First-principles data

Compound; Case; Method; Remark; Result
gas-phase reaction WO2(OiPr)2 → WO2H(OiPr) + Me2CO; -; transition-state theory on ωB97M(2)//PBE0-D3(BJ); not checked against measurements; "log10 of the high-pressure-limit rate constant in s⁻¹ at 200 °C -6.0; log10 of the high-pressure-limit rate constant in s⁻¹ at 300 °C -2.6; log10 of the high-pressure-limit rate constant in s⁻¹ at 400 °C -0.2"
(001) silicon with HfO2 over a nitrogen-containing SiO2 interlayer; "Si atom (bonded to 3 Si at 2.38 to 2.40 Å; 0.0 Å from the defect's centre; 0.2 Å into the Si from the Si/SiO2 interface at the channel's lower face) at a Si dangling bond (backed by three Si) (charge -1; 0.2 Å into the Si from the Si/SiO2 interface at the channel's lower face) in a stack"; HSE; one small model of the interface; Si IAO charge (ground state) -0.31 e
α-cristobalite SiO2(101) with 4.9 single silanols per nm²; band of the torsion of CH3 bonded to N (3 modes per cell) at the reacting site before the step O-Hf(C5H5)(NMe2)2* → O-HfH(C5H5)(NMe2)* + MeN=CH2 (earlier: HfCp(NMe2)3 binds at O-H and loses NMe2 as HNMe2), 1.6 nm² cell; r²SCAN+rVV10; less sure, as it couples to atoms that were held; assigned motion's contribution to the vibrational band 43 %
an adlayer of SiH3 on Si-terminated TiSi(210) (axes b < c < a); 0.97 nm² cell; RPBE//rev-vdW-DF2; not checked against measurements; "adlayer formation energy per adsorbate at 1.0/nm², with gaseous SiH4 and H2 as reference states -0.37 eV; adlayer formation energy per adsorbate at 2.1/nm², with gaseous SiH4 and H2 as reference states -0.40 eV; adlayer formation energy per adsorbate at 3.1/nm², with gaseous SiH4 and H2 as reference states -0.38 eV; adlayer formation energy per adsorbate at 4.1/nm², with gaseous SiH4 and H2 as reference states -0.35 eV; adlayer formation energy per adsorbate at 5.1/nm², with gaseous SiH4 and H2 as reference states -0.26 eV; adlayer formation energy per adsorbate at 6.2/nm², with gaseous SiH4 and H2 as reference states -0.13 eV"
amorphous InGaZnO4 surface with OH at an areal density of 6.9 nm⁻²; "surface Zn atom (bonded to 4 O; 2.5 Å below the adsorbate-free surface's top heavy atom) beside intact adsorbed SiMe2(NMe2)2, coverage = 0.86/nm2"; r²SCAN on r²SCAN+rVV10 geometries; "one small patch, and a learned potential made the glass; the surface is metastable, as it has a lower form; a bond of the surface opens"; "Zn Bader charge (ground state) 1.30 e; Bader charge on Zn in the core-hole state, including the charge of the hole 1.90 e"
gas-phase dissociative ionization e⁻ + ZnMe(CH2SiMe3) → Zn(CH2SiMe3)⁺ + CH3 + 2 e⁻; -; B2GP-PLYP-D3(BJ)//ωB97X-D3(BJ); not checked against measurements; thermodynamic threshold (T = 0 K) 9.94 eV
reaction Ru(C2H5)Cp(CO)2* + O* → Ru(cyclo[CCHCHCHCH])(C2H5)(CO)2* + OH* on Ru(10-11); -; rev-vdW-DF2; -; "length of the breaking C-H bond in the transition state 1.42 angstrom; r(H···O) of the newly forming bond in the transition structure 1.32 angstrom; magnitude of the imaginary vibrational wavenumber at the saddle point, slab kept rigid 1563 1/cm; q_Bader(ads) at the TS -2.05 e; zero-point vibrational energy correction to the forward reaction barrier -0.22 eV"
gaseous CF3NO⁺; doublet, cation of: trifluoronitrosomethane; ωB97X-D3(BJ); -; "ZPVE 0.566 eV; lowest harmonic vibrational wavenumber 72 1/cm; ω_max (harmonic) 2117 1/cm"
the reaction SiBr3CH3* → SiBr3* + CH3* on Si-terminated C54-TiSi2(111); -; harmonic transition-state theory on RPBE//rev-vdW-DF2; the reactant is unbound in this method, so this means little; "log10 of the forward rate constant in s⁻¹ at 200 °C -5.5; log10 of the forward rate constant in s⁻¹ at 300 °C -2.2; log10 of the forward rate constant in s⁻¹ at 400 °C 0.1"
clean copper (111) surface; "reaction [C4H9S]* + Hf(OtBu)4 → OtBu* + [C4H9S]Hf(OtBu)3* (Hf(OtBu)4 = tetrakis(tert-butoxo)hafnium) at a full inhibitor layer of butanethiol (bound by BuSH → C4H9S* + ½ H2; 6.1 per nm²), less one molecule per cell,, in-plane cell area 1.48 nm²"; r²SCAN+rVV10; "not checked against measurements; a product has no bond to the surface, and might desorb; a surface atom is drawn up, over an unknown barrier"; ΔE, separated reactants → adsorbed products 2.32 eV
clean tungsten (110) surface; "reaction Ru(EtCp)2 → C14H17Ru* + H* (by C-H scission; Ru(EtCp)2 = bis(ethylcyclopentadienyl)ruthenium) at a full inhibitor layer of (dimethylamino)trimethylsilane (bound by SiMe3(NMe2) → SiC5H14N* + ½ H2; 2.0 per nm²), less one molecule per cell,, cell footprint 1.48 nm², gas pressure set to 10 Pa"; transition-state theory on rev-vdW-DF2//r²SCAN+rVV10; "not checked against measurements; other bonds change too; with estimated vibrations"; "log10 of the reverse rate constant in s⁻¹ at 250 °C 4.0; log10 of the reactive sticking coefficient at 250 °C 0.0"
LaAlO3 with the perovskite structure; (110) film at -2% biaxial strain, space group Imma, pseudocubic axes a ≤ b; PBEsol on r²SCAN+rVV10 geometries; not checked against measurements; "avg. O Born effective charge (BEC, aa component) -2.47 e; ⟨Z*bb⟩ of O -2.47 e; mean cc component of the Born effective charge tensor of O -2.42 e"
amorphous 10:1:1 indium-gallium-zinc oxide; O atom (bonded to 4 In at 2.08 to 2.40 Å), undefected host, quenched structure no. 4; r²SCAN; "such values missed their lab check; a learned potential made the glass"; "¹⁷O quadrupolar coupling constant C_Q 1.44 MHz; asymmetry parameter η of the electric field gradient tensor 0.75"
gaseous BOI⁺; doublet, cation of: iodooxoboron; ωB97X-D3(BJ); -; "R_B–O 1.196 angstrom; R_B–I 2.076 angstrom; angle I-B-O 180 deg"
2H-AlN; lithium at the aluminum position (Li_Al), defects of charge -2 at 1×10²⁰ cm⁻³, no scattering by free electrons or holes, mean over crystal directions; PBEsol (partly with r²SCAN force constants) + T-matrix and Boltzmann transport; "the same calculation in r2SCAN missed its lab check on dopants that give free carriers; the defect's scattering is probably a little low"; "κ_lat at 300 K with boundary scattering (L = 20 nm) 29.7 W/(m K); κ_lat at 300 K with boundary scattering (L = 100 nm) 68.1 W/(m K); κ_lat at 300 K with boundary scattering (L = 1000 nm) 130 W/(m K)"
wet-etch step in which liquid water breaks the Si-C bond of SiF3-CH2CH2SiH3 (cluster model for SiC or SiCO); associative mechanism, in pure water, 3 extra water molecules treated explicitly; ωB97M-V/C-PCM//B3LYP-D4; "this method missed its lab check; the change with temperature is unreliable"; "base-10 logarithm of the per-bond Eyring rate (s⁻¹) in neat water at 80 °C -11.5; base-10 logarithm of the per-bond Eyring rate (s⁻¹) in neat water at 160 °C -8.6"